First-principles data

r2SCAN+rVV10 gives H/Au(111) (single adatom) a shortest distance to an Au atom at the most stable adsorption site of 1.89 Å, a height above the topmost atom of the clean surface at the most stable adsorption site of 0.82 Å, a net Bader charge at the lowest-energy adsorption site of -0.07 e, a magnitude of the Hirshfeld atomic spin population N↑ − N↓ of the adatom at the minimum-energy site of 0.00 Bohr magnetons and a ΔE(hcp − fcc) of 0.023 eV.

GGA-PBEsol gives the band of the skeletal bend at N bonded to two C and Hf (mixed with the skeletal bend at Hf bonded to N and three O; one mode per cell) at the reacting site after the step (O)2Hf(NEtMe)2* + H2O → (O)2Hf(NEtMe)(OH)* + HNEtMe (earlier: Hf(NEtMe)4 binds at O-H and loses NEtMe as HNEtMe, then the grafted group loses NEtMe as HNEtMe to another O-H) on amorphous SiO2 surface carrying 4.1 × 10¹⁴ OH/cm² (cell area 1.5 nm²) (remark: not checked against measurements; one small patch, and a learned potential made the glass; the product may have lower forms; rough, from few k-points) an integrated IR absorption intensity per cell, summed over both in-plane polarisations of 19 km/mol.

r2SCAN+rVV10 predicts that the reaction Cd* + F* + Hacac(g) → Cd(acac)* + HF(g) at a top Cd atom (originally bonded to 7 F) on (111) facet of CdF2 (1.50 nm² surface cell) (remark: not checked against measurements) has a reaction energy of ligand uptake of -0.04 eV.

HSE06 hybrid DFT predicts that the F dopant at the O site of amorphous Ga-Zn-O with cation ratio Ga:Zn = 1:1 (O site with bonds to Ga (1.86, 1.87 Å) and Zn (1.93 Å) before defect formation, ε_F at the CBM, μ = ½E(F2) and ½E(O2)) (remark: a learned potential made the glass; not checked against measurements; one site in one model) has an energy of formation for charge state +1 of -0.54 eV.

HSE06 hybrid DFT gives Si on Hf's site next to interstitial H in HfZrO4 (space group Pc) (polar orthorhombic phase, Hf and Zr in alternate (001) planes, charge 0, spin 1/2, about C1 symmetry, nucleus: O with 1 Si at 1.64 Å, 1 Hf at 2.12 Å and 1 Zr at 2.26 Å, 1.64 Å from the atom with the most spin) (remark: this charge is never the stable one) a principal component of A(¹⁷O) with the smallest absolute value of -20.6 MHz, an intermediate-magnitude principal value of the ¹⁷O hyperfine tensor of -21.2 MHz, a ¹⁷O A-tensor eigenvalue of largest magnitude of -38.2 MHz and a core spin-polarisation contribution to A_iso(¹⁷O) of 3.91 MHz.

RPBE//rev-vdW-DF2 predicts that Si2Cl6 on the Si-terminated (10-12) surface of TaSi2 precovered with 15.7 F/nm² (surface cell area 1.53 nm²) (remark: the same calculation in rev-vdW-DF2 missed its lab check on clean surfaces; the surface itself rearranges; the layer rearranges into a lower form than its reference; the layer has a lower arrangement that the search missed; the search may have missed a lower arrangement of the layer; may include a further rebuilding of the surface) has an E_ads (negative if bound) of 0.21 eV and an adsorption energy penalty vs. the clean surface (positive = weaker binding) of -0.20 eV.

r2SCAN meta-GGA gives the Cl_Te–V_Cd center in zincblende CdTe (charge -1, atom: Te with 3 Cd at 2.77 to 2.79 Å, 2.5 Å from the defect) a ground-state Bader charge of Te of -0.52 e and a Te Bader charge variation ΔQ with respect to the perfect lattice of 0.08 e.

r2SCAN+rVV10 gives the ligand transfer F* + BCl3 → Cl* + BFCl2, which hands Cl to a top Al atom (originally bonded to 3 N and 3 F) on AlN(0001) with F:Al(top) = 3:4 (1.33 nm² surface cell) (remark: the polar slab has an unscreened field) a Bader charge of the reacting F at the TS of -0.91 e, a Bader charge of the reacting B at the TS of 2.26 e and a Bader charge of the reacting Cl at the TS of -0.80 e.

B3LYP-D4/C-PCM predicts that the third intermediate in the aqueous cleavage of the Ge-O bond of Ge(OH)3-OSiH3 (a cluster model of SiGe's oxide) by acid hydrolysis with H3O⁺ (4 further explicit waters, etchant at 1 mol/L, associative path; at this point: adduct) has a Ge–O distance to the leaving group of 2.161 Å.

r2SCAN on HSE06 geometries gives a complex of antisite Si on the C sublattice and a vanadium dopant on a Si site in 4H-SiC (space group P63mc, #186) (4H polytype, charge +2, spin 1/2, on the hexagonal site of C and the hexagonal site of Si, about Cs symmetry, nucleus: V with 4 C at 2.14 to 2.39 Å and 6 Si at 2.17 to 2.64 Å, part of the defect and with the most spin) a spin density integrated over the atom's Voronoi cell of 0.836 electrons.

LAK on r2SCAN geometries gives a Ga atom (bonded to 4 O; 3.17 Å from the defect) at an O vacancy with one H 3.5 Å away (charge -1; as H on metal; the missing O was bonded to 2 Ga and 1 Zn; the metals nearest to the vacant site are Ga at 1.3 Å, Ga at 1.8 Å, Zn at 2.1 Å, Ga at 3.2 Å and Ga at 3.5 Å) in amorphous Ga-Zn oxide (Ga:Zn = 2:1) (remark: such values missed their lab check; a learned potential made the glass; metals trap two of the electrons) a NQCC C_Q for Ga-71 of 30.7 MHz.

r2SCAN ΔSCF on HSE06+D3(BJ) geometries gives a Hf atom (bonded to 7 O at 2.02 to 2.29 Å; 2.1 Å from the defect's centre; 2.3 Å into the amorphous HfO2 from the interface) at an O dangling bond (backed by one Hf) (charge +1; 0.3 Å into the amorphous HfO2 from the interface) in a stack of non-crystalline HfO2 on top of a single WSe2 monolayer (remark: atoms' shifts narrowly missed their lab check; one small model of the interface; includes a wider rearrangement of the stack; atoms move off their sites; the frozen core made Hf's shifts 21% too large in test molecules) a Hf 4f CLS vs. the same atom with the defect absent of 0.76 eV.

r2SCAN-D4//ωB97X-D3(BJ) gives the gas-phase oxygen transfer Ir(Me-amd)(CO) + N2O → IrO(Me-amd)(CO) + N2 (Me-amd: N,N'-dimethylacetamidinate) (remark: the same calculation in ωB97M-V missed its lab check on activation energies; strong spin-orbit coupling is left out; a far lower saddle may exist) a TS enthalpy relative to isolated reactants (triplet surface, T = 298 K) of 30.0 kJ mol⁻¹.

r2SCAN on r2SCAN+rVV10 geometries predicts that the reaction Al-O + H2 → Al-H + H-O of one molecule with one Al-O bond in HfAl2O5 in non-crystalline form (single 1.66 Å bond picked for low TS energy, attacked Al 4-fold coordinated by O, leaving O 2-fold coordinated by Al, bond angle at that O 139°) (remark: barely checked against measurements; a learned potential made the glass; other bonds change too; probably about 0.2 eV too low, to judge by coupled cluster on molecules; the search is unsure in glasses with a metal; the attacked bond doesn't fully break) has a reaction barrier measured from the free molecule and the empty glass of 1.41 eV and an activation energy E_a from the lowest-energy pre-reaction state at the bond of 0.76 eV.

PBE0-D3(BJ)/SMD//B3LYP-D4 gives the aqueous cleavage of the Si-O bond of SiH2(GeH3)-OH (a cluster model of SiGe) by HF (3 further explicit waters, etchant at 1 mol/L, associative path) (remark: this method missed its lab check; no saddle was found, so a constrained structure stands in for it) a ΔG‡ for Si-O bond cleavage via TS3 measured from the separated reactants at 25 °C of 21.8 kJ mol⁻¹.

HSE06 hybrid DFT gives Sc_In in bixbyite In2O3 (space group Ia-3, #206) (+2 charge state, on the C2 indium site) a minimum principal value of the onsite force-constant tensor Φ_ii of the scandium atom of 14.5 eV/Å², a middle eigenvalue of the on-site force-constant matrix of Sc of 19.5 eV/Å² and a maximum principal value of the onsite force-constant tensor Φ_ii of the scandium atom of 23.7 eV/Å².

HSE06 hybrid DFT gives Bi_Ga in monoclinic Ga2O3 (charge +1, spin 1/2, on the Ga site with 6 O at a mean 2.00 Å, about Cs symmetry, nucleus: Bi with 6 O at 2.14 to 2.25 Å, part of the defect and with the most spin) a spin density integrated over the atom's Voronoi cell of 0.215 electrons, a N_s↑ − N_s↓ in the atom's PAW sphere of 0.260 electrons, a net p-electron spin within the atom's projector augmented-wave sphere of -0.041 electrons and an integrated d spin density inside the atomic PAW sphere of -0.003 electrons.

r2SCAN ΔSCF on r2SCAN+rVV10 geometries predicts that a Zr atom (bonded to 3 N and 5 C) of intact adsorbed ZrCp(NMe2)3 on Ge(100)-p(2×2) (clean, buckled dimers) (surface concentration Γ = 0.78 nm⁻²) (remark: its lab check passed, but had no case like this; its calibration, in a metal, may not carry over; less sure, as electrons probably drifted into a level that the hole pulls down; less sure for a transition metal in a compound) has a Zr 3d5/2 BE (vs. E_vac of the adsorbate-free surface, one-point calibration to experiment) of 186.70 eV.

r2SCAN meta-GGA predicts that an O atom (bonded to 3 Ga; 3.77 Å from the defect) at interstitial H (charge +1; as a hydroxyl; nearest metals Ga at 2.4 Å, In at 2.8 Å, Ga at 2.8 Å, Ga at 3.0 Å and In at 3.1 Å) in amorphous phase of In-Ga-Zn-O with 1:4:1 cation stoichiometry (remark: such values missed their lab check; a learned potential made the glass) has an electric quadrupole coupling constant C_Q of the O-17 nucleus of 5.00 MHz and a quadrupole asymmetry parameter η of 0.53.

GGA-PBEsol gives the band of the scissor of CH2 bonded to C and two Ru (mixed with the antisymmetric deformation of CH3 bonded to C; one mode per cell) at the reacting site after the step ZnEt2 → ZnEt* + Et* on Ru(0001), with a quarter layer of O in hcp hollows (2×2) (1.0 nm² cell) (remark: such values missed their lab check in r2SCAN+rVV10; the product may have lower forms) a harmonic vibrational frequency of 1350 cm-1.

RPBE gives F solute at the fcc Cu Σ5 (001) twist grain boundary (areal solute density 1/0.64 nm⁻²) (remark: the same calculation in r2SCAN missed its lab check) a minimum segregation energy over all sites, relative to a substitutional site in bulk Cu (negative if bound) of -0.64 eV.

RPBE on r2SCAN geometries predicts that Ru_Ta in tetragonal Ta4N3 (space group I4/mmm, #139) (NaCl-type lattice with ordered vacancies, most favourable of the nonequivalent sites) (remark: not checked against measurements) has a dissolution energy of Ru with elemental bulk Ru and Ta as reference states of 2.20 eV.

LAK on r2SCAN geometries predicts that a Ga atom (bonded to 4 O; 2.73 Å from the defect) at an O vacancy (charge +2; the missing O was bonded to 2 In and 1 Ga; nearest metals Ga at 2.0 Å, In at 2.3 Å, In at 2.5 Å, Ga at 2.7 Å and In at 3.0 Å) in amorphous In-Ga-O with In:Ga = 2:1 (remark: such values missed their lab check; a learned potential made the glass) has a NQCC C_Q for Ga-71 of 26.4 MHz.

HSE06 hybrid DFT predicts that a V_N–O complex near the Si3N4/polar Al0.25Ga0.75N interface (in Al0.25Ga0.75N, 3.9 Å from the metal-polar Al0.25Ga0.75N(0001)/Si3N4 interface (no. 1)) (remark: one site in one model; not checked against measurements) has an energy released on binding a free O atom, with the defect in charge state +1 both before and after of 7.80 eV, an energy released on binding a free O atom, with the defect in charge state 0 both before and after of 6.95 eV, an energy released on binding a free O atom, with the defect in charge state -1 both before and after of 6.45 eV, an energy released on binding a free O atom when E_F lies at the top of the Al0.25Ga0.75N valence band of 6.52 eV, an energy gain on capture of a neutral O atom from vacuum (Fermi level at the centre of the Al0.25Ga0.75N gap, positive if exothermic) of 7.80 eV and a binding energy with respect to free atomic oxygen for a Fermi level at the Al0.25Ga0.75N conduction-band edge (positive means favourable) of 6.65 eV.